Calculated properties

the aqueous half-reaction [CoCl(H2O)5]²⁺ + e⁻ ⇌ [CoCl(H2O)5]⁺ was studied in LC-ωPBE-D3(BJ)/SMD//B3LYP-D4 with no outer waters and a literature proton hydration energy (remark: the same calculation in ωB97M-V/SMD missed its lab check; the method's mean absolute error on like measurements is 0.44 V), where its standard reduction potential vs SHE equals 2.30 V.
Within r2SCAN + a Boltzmann size-effect model, Os2Al3 [I4/mmm] ((111) top surface, current along [1-10], single crystal with fully diffuse surfaces) (remark: not checked against measurements; its bulk resistivity comes from a calculation that missed its lab check) is found to have a thin-film resistivity at 295 K (5 nm thick) of 26.0 μΩ cm, a thin-film resistivity at 295 K (10 nm thick) of 18.5 μΩ cm and a thin-film resistivity at 295 K (20 nm thick) of 14.3 μΩ cm.